Calculated properties

A neutral vacant Hg site (site 3 of 3) in Cd3Hg3Se2Te4 (P3m1, trigonal) (36-atom supercell, elemental reference states) was studied in PW91 (remark: doubtful: it includes the strain energy of another functional's geometry), where its E_f equals 1.94 eV.
C at the P position (next to 1 Mo, 3 Ta and 2 W) in MoP3TaW (Cm, monoclinic) (16.7% C doping) was studied in PBEsol, where its mean density of states in a window of roughly ±0.4 eV centred on EF equals 0.375 states/eV per atom.
Within PBE+D3(BJ), Ta at the Mo position in MoNbS4 (P-6m2, hexagonal) (site fraction 1/4) (remark: doubtful) is found to have a mean density of states in a window of roughly ±0.4 eV centred on EF of 0.479 states/eV per atom.
An atomically thin sheet of S5SeTh2 (Pm, monoclinic) (2 layers thick) was studied in r²SCAN+D3(BJ), where its cleavage energy equals 0.29 J/m^2.
As at the S position (site 1 of 5) in a sheet of Hf2S10Zr3 (5% As doping) was studied in PBEsol, where its workfunction equals 6.05 eV.
HfZrS6 (Pm) was studied in PBE+D3(BJ), where its ΔHf equals -1.38 eV per atom.
As at the S position in Cd2SSe (P3m1, trigonal) (site fraction 1/9) was studied in PBE, where its cell parameter a equals 4.298 Å, its c-axis length equals 7.029 Å, its mean distance between the dopant and its 4 nearest neighbours equals 2.616 Å and its ΔV_atom/V_atom equals 0.647 %.
Neutral Sn on the Si site (site 3 of 5) in C4Ge2Si5Sn (P3m1, trigonal) (36-site supercell) was studied in PBE, where its mean density of states in a window of roughly ±0.4 eV centred on EF equals 0.205 states/eV per atom.
A sheet of MoSSe (P63mc) (3 layers) was studied in LDA (remark: doubtful), where its EA equals 5.77 eV.
An atomically thin sheet of BrClCr2O2 was studied in r2SCAN, where its VBM depth below vacuum equals 6.24 eV.
Within PET-MAD-S 1.6 (machine-learned potential), NbSi4Ti (Pmma, orthorhombic) is found to have a GH of 94.22 GPa, an isotropic Young's modulus in the Voigt–Reuss–Hill (VRH) scheme of 231.5 GPa, a Poisson's ratio (Voigt–Reuss–Hill average) of 0.229, a polycrystalline longitudinal sound velocity of 7.427 km/s, a polycrystalline shear wave velocity of 4.406 km/s and an elastic-constant Debye temperature TD of 596.7 K.
The neutral O self-interstitial in SiO2 (silicon(IV) oxide) (P6_322, hexagonal) (36-site supercell) was studied in LDA, where its total spin magnetic moment of the cell equals 2 Bohr magnetons and its largest local magnetic moment (spin contribution) equals 1.077 Bohr magnetons.
Within PBEsol, N2VZr (P-3m1, trigonal) (biaxially strained by -4.5% in the ordered crystal's own (0001) plane) is found to have a cell parameter a of 2.804 Å and a c-axis length of 5.669 Å.
A neutral vacant La site (13-fold site) in La8Te (P-62m, hexagonal) (27-site supercell) was studied in PBE, where its mean density of states in a window of roughly ±0.4 eV centred on EF equals 1.284 states/eV per atom.
AsK2Mg2Sb (Imma, orthorhombic) was studied in SevenNet-l3i5 (machine-learned potential), where its GH equals 11.97 GPa, its isotropic Young's modulus in the Voigt–Reuss–Hill (VRH) scheme equals 30.62 GPa, its Γ-point frequency of the computational cell's topmost phonon branch equals 230.3 cm^-1, its ΔH_mix relative to KMgAs (P4/nmm) and KMgSb (P4/nmm) equals 10.18 meV/atom, its Poisson's ratio (Voigt–Reuss–Hill average) equals 0.279 and its polycrystalline longitudinal sound velocity equals 3.643 km/s.
Within PBE+D3(BJ), neutral Se on the Sn site in a sheet of SnSe2 (stannic selenide) (36-site supercell) is found to have a VBM depth below vacuum of 6.15 eV.
Within revPBE, a (001)-oriented surface of rock salt tin monophosphide (22.4 Å thin film) (remark: doubtful: it includes the strain energy of another functional's geometry) is found to have a surface formation energy of 0.35 J/m^2.
The (0001) surface of beta-Sn3N4 (P63/m) (6.9 Å film) was studied in PBE, where its EA equals 5.53 eV.
The neutral Al self-interstitial in Al2Si2Sr (P-3m1, trigonal) (30-atom supercell, elemental reference states) was studied in r2SCAN, where its E_f equals 1.37 eV.
AlAsB2P2 (P3m1, trigonal) was studied in PET-OMat-S (machine-learned potential), where its atomic volume equals 15.4 Å³/atom.
Ga2AsSb (Pmc21) was studied in r2SCAN, where its atomic volume equals 25.7 Å³/atom.
A (11-20)-oriented surface of Se4TeZn5 (R3m, rhombohedral) (8.0 Å thin film) was studied in SCAN, where its EA equals 3.41 eV.
Mn at the Fe position in rhombohedral bismuth iron oxide (R3c, rhombohedral) (site fraction 1/6) was studied in PBE, where its cell parameter a equals 5.606 Å, its c-axis length equals 13.99 Å, its mean distance between the dopant and its 6 nearest neighbours equals 2.005 Å and its ΔV_atom/V_atom equals -0.258 %.
A (11-20)-oriented surface of LaYO3 (lanthanum yttriate) (P3m1, trigonal) (3.8 Å thin film) was studied in PBE0@PBE, where its EA equals 0.94 eV.